Simulation summary

[LAK on r2SCAN geometries] amorphous InGaZnO4, O atom (bonded to 1 In and 3 Zn; 3.88 Å from the defect) at an O vacancy (charge 0; the missing O was bonded to 1 In, 1 Ga and 1 Zn; nearest metals In at 1.6 Å, Ga at 1.6 Å, Zn at 2.7 Å, Zn at 3.1 Å and Ga at 3.4 Å) (remark: such values missed their lab check; a learned potential made the glass): ¹⁷O quadrupolar coupling constant C_Q = -1.05 MHz